LC-ωPBE-D3(BJ)/SMD//B3LYP-D4 gives the aqueous cleavage of the Si-O bond of Si(OH)3-OH by NH3 (3 further explicit waters, etchant at 1 mol/L, associative path) (remark: this method missed its lab check) a Gibbs free energy of the product complex relative to the separated reactants at 25 °C of 80.3 kJ mol⁻¹.
r2SCAN-D4/SMD//B3LYP-D4 gives aqueous Sn–N bond cleavage by H2O2 (O–O bond intact) in the SnF3-NHSn(OH)3 cluster model of an oxidized tin nitride surface (explicit solvation by 3 further H2O, 1 mol dm⁻³ etchant, mechanism in which the metal first coordinates the new ligand) (remark: this method missed its lab check; includes the metal's uptake of water; the metal may hold too few waters; forms with a further bridge, which can be much lower, were left out) a Gibbs free energy of the product complex relative to the separated reactants at 25 °C of -199.2 kJ mol⁻¹.
LC-ωPBE-D3(BJ)/SMD//B3LYP-D4 gives F⁻-mediated Si–Si scission of Si(OH)3-Si(SiH3)2GeH3 (a cluster representing SiGe) in aqueous medium (3 added explicit waters, c(etchant) = 1 mol/L, along the associative path) (remark: this method missed its lab check) a Gibbs free energy of the product complex relative to the separated reactants at 25 °C of -52.8 kJ mol⁻¹.
ωB97M-V/SMD//B3LYP-D4 predicts that the aqueous cleavage of the Si-O bond of Si(OH)3-OB(OH)3⁻ (a cluster model of borosilicate glass) by H3PO4 with H3O⁺ (3 more waters included explicitly, 1 mol dm⁻³ etchant with its components already associated, proceeds associatively) (remark: this method missed its lab check) has a Gibbs free energy of the product complex relative to the separated reactants at 25 °C of -25.6 kJ mol⁻¹.
PBE0-D3(BJ)/SMD//B3LYP-D4 gives the aqueous oxidation of the Si-Si bond of SiH2(NH2)-SiH3 (a cluster model of silicon-rich nitride) by HO2⁻ (with 3 extra water molecules treated explicitly, 1 mol L⁻¹ etchant, oxidation via a multistep mechanism) (remark: this method missed its lab check) a Gibbs free energy of the product complex relative to the separated reactants at 25 °C of -510.0 kJ mol⁻¹.
ωB97M-V/SMD//B3LYP-D4 predicts that Al–As bond scission in AlCl2(H2O)-AsH2, a molecular model of AlAs, via acidic hydrolysis with H3O⁺ in water (hydrolysis reaction, 3 additional explicit waters, etchant concentration 1 mol/L) (remark: this method missed its lab check; includes the metal's uptake of water; the metal may hold too few waters) has a Gibbs free energy of the product complex relative to the separated reactants at 25 °C of -91.5 kJ mol⁻¹.
DLPNO-CCSD(T)/CBS//B3LYP-D4 plus ωB97M-V/SMD solvation predicts that the aqueous-phase reaction of HF2⁻ and NH4⁺ with the silicon cluster model SiH2F-SiH3 that breaks the Si–Si bond (3 more waters included explicitly, 1 mol dm⁻³ etchant with its components already associated, proceeds associatively) (remark: this method missed its lab check) has a Gibbs free energy of the product complex relative to the separated reactants at 25 °C of -120.1 kJ mol⁻¹.
ωB97M-V/SMD//B3LYP-D4 gives the aqueous cleavage of the Ge-Ge bond of Ge(GeH3)(OH)2-GeH3 (a cluster model of germanium) by F⁻ (6 further explicit waters, etchant at 1 mol/L, associative path) (remark: this method missed its lab check) a Gibbs free energy of the product complex relative to the separated reactants at 25 °C of 33.9 kJ mol⁻¹.
ωB97M-V/C-PCM//B3LYP-D4 predicts that breaking of the Si–N bond in the SiCN model compound Si(CH2SiH3)(OH)2-NHSiH3 by the HO2⁻ ion (its O–O bond remaining unbroken) under aqueous conditions (3 added explicit waters, c(etchant) = 1 mol/L, along the associative path) (remark: this method missed its lab check) has a Gibbs free energy of the product complex relative to the separated reactants at 25 °C of -20.5 kJ mol⁻¹.
LC-ωPBE-D3(BJ)/SMD//B3LYP-D4 gives aqueous Ge-O scission with HF as the etching species (GeH2(SiH3)-OH cluster for SiGe) (3 added explicit waters, c(etchant) = 1 mol/L, along the associative path) (remark: this method missed its lab check) a Gibbs free energy of the product complex relative to the separated reactants at 25 °C of 13.6 kJ mol⁻¹.
PBE0-D3(BJ)/SMD//B3LYP-D4 gives the aqueous cleavage of the Si-O bond of Si(OH)-O at a corner of the prism Si6O9, on the edge between its two triangles, whose other corners bear H (a cluster model of SiO2) by water (helped by H3PO4) (3 further explicit waters, etchant at 1 mol/L, associative path) (remark: this method missed its lab check) a Gibbs free energy of the product complex relative to the separated reactants at 25 °C of 17.2 kJ mol⁻¹.
LC-ωPBE-D3(BJ)/SMD//B3LYP-D4 predicts that the aqueous cleavage of the Si-N bond of Si(OPO(OH)2)(OH)2-NHSiH3 (a cluster model of nitride in phosphoric acid) by two HF (3 more waters included explicitly, 1 mol dm⁻³ etchant with its components already associated, proceeds associatively) (remark: this method missed its lab check) has a Gibbs free energy of the product complex relative to the separated reactants at 25 °C of -85.3 kJ mol⁻¹.
r2SCAN-D4/SMD//B3LYP-D4 gives the aqueous cleavage of the Ga-P bond of Ga(OH)2(H2O)-PH2 (a cluster model of GaP) by acid hydrolysis with H3O⁺ (1 further explicit water, etchant at 1 mol/L, hydrolysis) (remark: this method missed its lab check; includes the metal's uptake of water; the metal may hold too few waters; with so few waters the separated reactants lie too high, so the etchant seems too reactive) a Gibbs free energy of the product complex relative to the separated reactants at 25 °C of -14.1 kJ mol⁻¹.
LC-ωPBE-D3(BJ)/SMD//B3LYP-D4 predicts that water-induced Ge–O bond scission in the SiGe-oxide model cluster Ge(OH)3-OSiH3 in aqueous media (associative pathway in pure water, 6 extra explicit H2O) (remark: this method missed its lab check) has a Gibbs free energy of the product complex relative to the separated reactants at 25 °C of 21.2 kJ mol⁻¹.
PBE0-D3(BJ)/SMD//B3LYP-D4 predicts that the aqueous cleavage of the Si-O bond of SiF3-OAl(OH)2(H2O) (a cluster model of a silicate of Al) by acid hydrolysis with H3O⁺ (3 further explicit waters, etchant at 1 mol/L, associative path) (remark: this method missed its lab check; includes the metal's uptake of water; the metal may hold too few waters; forms with a further bridge, which can be much lower, were left out) has a Gibbs free energy of the product complex relative to the separated reactants at 25 °C of 4.9 kJ mol⁻¹.
DLPNO-CCSD(T)/CBS//B3LYP-D4 plus ωB97M-V/SMD solvation gives the aqueous cleavage of the Ge-O bond of Ge(OH)3-OSiH3 (a cluster model of SiGe's oxide) by HF (no further explicit waters, etchant at 1 mol/L, associative path) (remark: this method missed its lab check) a Gibbs free energy of the product complex relative to the separated reactants at 25 °C of 8.9 kJ mol⁻¹.
ωB97M-V/C-PCM//B3LYP-D4 gives the aqueous cleavage of the Si-Ge bond of SiH2(GeH3)-GeH3 (a cluster model of SiGe) by HF2⁻ (4 further explicit waters, etchant at 1 mol/L, associative path) (remark: this method missed its lab check) a Gibbs free energy of the product complex relative to the separated reactants at 25 °C of -43.8 kJ mol⁻¹.
ωB97M-V/SMD//B3LYP-D4 predicts that the H3PO4-assisted hydrolysis of the Si–Si bond in the silicon cluster model Si(SiH3)2F-SiH3 in aqueous solution (3 added explicit waters, c(etchant) = 1 mol/L, along the associative path) (remark: this method missed its lab check) has a Gibbs free energy of the product complex relative to the separated reactants at 25 °C of -64.1 kJ mol⁻¹.
PBE0-D3(BJ)/SMD//B3LYP-D4 predicts that the breaking of the Si-N bond by H2PO4⁻(aq) in SiN_x modeled as the cluster Si(NH2)(OH)2-N(SiH3)2 (3 added explicit waters, c(etchant) = 1 mol/L, along the associative path) (remark: this method missed its lab check) has a Gibbs free energy of the product complex relative to the separated reactants at 25 °C of -17.4 kJ mol⁻¹.
ωB97M-V/C-PCM//B3LYP-D4 gives Si–Ge bond cleavage in SiH2(GeH3)-GeH3 (a cluster model of SiGe) by aqueous F⁻ in the presence of NH4⁺ (3 more waters included explicitly, 1 mol dm⁻³ etchant with its components already associated, proceeds associatively) (remark: this method missed its lab check) a Gibbs free energy of the product complex relative to the separated reactants at 25 °C of -14.4 kJ mol⁻¹.
ωB97M-V/C-PCM//B3LYP-D4 gives the aqueous cleavage of the Si-N bond of Si(OH)3-N(SiH3)2 (a cluster model of silicon nitride) by two HF (3 further explicit waters, etchant at 1 mol/L, its parts already together, associative path) (remark: this method missed its lab check) a Gibbs free energy of the product complex relative to the separated reactants at 25 °C of -19.3 kJ mol⁻¹.
r2SCAN-D4/SMD//B3LYP-D4 gives breaking of the Si-C linkage in Si(OH)2F-CH2SiH3 (model of SiC or SiCO) by two HF molecules, aqueous (3 more waters included explicitly, 1 mol dm⁻³ etchant with its components already associated, proceeds associatively) (remark: this method missed its lab check) a Gibbs free energy of the product complex relative to the separated reactants at 25 °C of -84.8 kJ mol⁻¹.
PBE0-D3(BJ)/SMD//B3LYP-D4 gives aqueous Zr-O scission with HF as the etching species (Zr(OH)3-OZr(OH)3 cluster for ZrO2) (explicit solvation by 2 further H2O, 1 mol dm⁻³ etchant, mechanism in which the metal first coordinates the new ligand) (remark: this method missed its lab check; includes the metal's uptake of water; the metal may hold too few waters; forms with a further bridge, which can be much lower, were left out) a Gibbs free energy of the product complex relative to the separated reactants at 25 °C of -43.1 kJ mol⁻¹.
r2SCAN-D4/SMD//B3LYP-D4 gives the cleavage of the Si–Si bond in the Si cluster model SiF3-SiH2SiH3 by aqueous F⁻ (3 added explicit waters, c(etchant) = 1 mol/L, along the associative path) (remark: this method missed its lab check) a Gibbs free energy of the product complex relative to the separated reactants at 25 °C of -127.0 kJ mol⁻¹.